MS2 predicts that a (11-20)-oriented surface of rhombohedral ordered PbS0.8Se0.2 (R-3m, rhombohedral) (d_slab = 8.4 Å) has an EA of 3.3 eV. PBE+D3 predicts that an atomically thin sheet of monoclinic As2Sb2SeTe5 (Pm, monoclinic) (1 layer thick) (remark: doubtful) has an EA of 4.0 eV. PBE+D3(BJ) predicts that a (110) surface slab of AlAs (aluminum arsenide) (thickness t ≈ 14 Å) has an EA of 4.4 eV. PBEsol gives a (110)-oriented surface of orthorhombic AgTaS3 (silver tantalum sulfide) (Cmcm, orthorhombic) (d_slab = 6.5 Å) an EA of 5.1 eV.